{"formula": "tetragonal Rh2ZnPdBi8", "sg": "I4/mmm", "xc": "LDA", "remark": "doubtful: it includes the strain energy of another functional's geometry", "alloy formation enthalpy from the P4/mmm parent compounds RhPdBi4 and RhZnBi4 [meV atom⁻¹]": -14.23}